First-principles data

PBEsol ΔSCF on r2SCAN+rVV10 geometries gives an O atom (in C9H17N2O3Ti; bonded to O and C; accepting an H bond from O) of the adsorbed product of the step O-Ti(C5H5)(NMe2)2* + O3 → O-Ti(NMe2)2(C5H5O3)* (earlier: TiCp(NMe2)3 binds at O-H and loses NMe2 as HNMe2) on (101) face of alpha-cristobalite SiO₂ carrying 4.9 hydroxyls per square nanometre as single silanols (surface concentration Γ = 0.61 nm⁻²) (remark: its lab check passed, but had no case like this; the product may have lower forms; less sure, as electrons probably drifted into a level that the hole pulls down) a core-level O 1s binding energy (from the vacuum level of the adsorbate-free surface, calibrated to one measured line) of 539.59 eV and a core-level O 1s binding-energy shift (relative to the substrate's own line) of 1.65 eV.

RPBE ΔSCF on r2SCAN+rVV10 geometries predicts that an O atom (bonded to C and Si) of intact adsorbed Si(OEt)4 on bare, unpassivated (100) TiN (surface concentration Γ = 0.86 nm⁻²) (remark: its lab check passed, but had no case like this; the hole is probably overscreened in this small cell) has a core-level O 1s binding energy (from the Fermi level, calibrated to one measured line) of 532.99 eV.

r2SCAN ΔSCF on r2SCAN+rVV10 geometries predicts that an O atom (bonded to W) of intact adsorbed WOCl4 on Ir(111) with a quarter monolayer of O adsorbed at fcc hollows in a (2×2) pattern (surface concentration Γ = 0.98 nm⁻²) (remark: its lab check passed, but had no case like this; partly dissociated, with a bond stretched by over 18%; at best metastable, as a reacted form is lower; a bond of the surface opens) has a core-level O 1s binding energy (from the Fermi level, calibrated to one measured line) of 529.82 eV.

r2SCAN ΔSCF on r2SCAN+rVV10 geometries predicts that an O atom (in C6H14O3V; bonded to C and V, and to Hf of the surface; one of 2 alike) of the adsorbed product of the step O-H* + VO(OiPr)3 → O-VO(OiPr)2* + iPrOH on hydroxyl-covered monoclinic HfO₂(-111) with OH densities of 2.3 nm⁻² (terminal) and 2.3 nm⁻² (bridging) (surface concentration Γ = 0.76 nm⁻²) (remark: its lab check passed, but had no case like this; the product may have lower forms) has a core-level O 1s binding energy (from the vacuum level of the adsorbate-free surface, calibrated to one measured line) of 536.69 eV, a core-level O 1s binding-energy shift (relative to the substrate's own line) of 1.48 eV, an initial-state part of the O 1s shift (relative to the substrate's own line) of 1.19 eV and a final-state (screening) part of the O 1s shift (relative to the substrate's own line) of 0.29 eV.

HSE06 ΔSCF on r2SCAN+rVV10 geometries predicts that a surface O atom (bonded to H and 2 Al, and to V of the adsorbate; donating 2 H bonds to O; level with the adsorbate-free surface's top heavy atom; one of 2 alike) beside the adsorbed product of the step O-H* + VOCl3 → O-VOCl2* + HCl on hydroxylated α-Al2O3(0001), with 15.3 bridging OH per nm² (coverage 0.73 per nm²) (remark: its lab check passed, but had no case like this; the product may have lower forms) has a core-level O 1s binding energy (from the vacuum level of the adsorbate-free surface, calibrated to one measured line) of 535.68 eV and a core-level O 1s binding-energy shift (relative to the substrate's own line) of 1.52 eV.

PBEsol ΔSCF on r2SCAN+rVV10 geometries gives a surface O atom (bonded to H and 2 Zr; 0.1 Å above the adsorbate-free surface's top heavy atom) beside reacted H2Se (split into HSe (on Zr) and H (on O)) on clean monoclinic ZrO₂(-111) slab (surface concentration Γ = 0.75 nm⁻²) (remark: its lab check passed, but had no case like this; other products may be lower) a core-level O 1s binding energy (from the vacuum level of the adsorbate-free surface, calibrated to one measured line) of 536.74 eV and a core-level O 1s binding-energy shift (relative to the substrate's own line) of 1.40 eV.

PBEsol ΔSCF on r2SCAN+rVV10 geometries gives an O atom (in CO; bonded to C) of the adsorbed product of the step CCTBA → CO* + C11H10Co2O5* (CCTBA dissociates at its Co-C bond) on bare (111)-oriented platinum surface (surface concentration Γ = 0.94 nm⁻²) (remark: its lab check passed, but had no case like this; the program warned about the relaxation's electronic state; the product may have lower forms) a core-level O 1s binding energy (from the Fermi level, calibrated to one measured line) of 530.48 eV.

r2SCAN ΔSCF on r2SCAN+rVV10 geometries predicts that an O atom (bonded to O, and to Si of the surface) of intact adsorbed O3 on clean, dimerized Si₀.₅Ge₀.₅(100) with p(2x2) dimer buckling (surface concentration Γ = 0.82 nm⁻²) (remark: one random arrangement of the alloy; at best metastable, as a reacted form is lower; less sure, as electrons probably drifted into a level that the hole pulls down) has a core-level O 1s binding energy (from the vacuum level of the adsorbate-free surface, calibrated to one measured line) of 536.06 eV.